Computed values

DFT-r2SCAN predicts that La3Pt4Ge4 (Immm) has a density of states at the Fermi level with spin-orbit coupling of 0.59 per eV per atom.

DFT-r2SCAN gives BaCuAl2 (R-3m) a mean imaginary part of the interband dielectric function from 800 to 2500 nm of 16.

r2SCAN+rVV10 gives Fr2NaSb (P6_3/mmc) a Sb 5s orbital occupancy per atom of 1.8, an occupied Sb 5s band center relative to the valence band maximum of -7.17 eV, a Sb 5p orbital occupancy per atom of 4.7 and an occupied Sb 5p band center relative to the valence band maximum of -0.39 eV.

r2SCAN+rVV10 predicts that RhPtAu2Bi6 (P2_1/c) has a computed E_gap with SO coupling of 0.00 eV.

DFT-r2SCAN predicts that YAuGa (P6_3/mmc) has an interband contribution to ε_2 at 0.5 eV of 18, an interband contribution to ε_2 at 0.75 eV of 19, an interband contribution to ε_2 at 1 eV of 16, an interband contribution to ε_2 at 1.25 eV of 20, an interband contribution to ε_2 at 1.5 eV of 12 and an interband contribution to ε_2 at 2 eV of 15.

DFT-HSE06 gives Mn2CrVTe6 (R3) a computed E_g of 0.00 eV.

r2SCAN+U shifted to the HSE06 gap gives Li4CoSnO6 (C2) a RI (λ = 589 nm, ⊥ ab plane) of 2.18, a n (λ = 589 nm, E at 3° to a) of 2.30 and a refractive index for 589 nm light polarised parallel to the b-axis of 2.31.

DFT-r2SCAN predicts that Rb2NaInO3 (Cmme) has a conduction-band effective mass along a of 0.34 mₑ, an electron m* (∥ b) of 0.37 mₑ and an electron effective mass m_e* along the c direction of 0.37 mₑ.